{"compound": "cubic Hf4Ir3RhCo4Ga4", "space_group": "P-43m", "method": "PET-OMat-S (machine-learned potential)", "V/N [Å³ per atom]": 15.0}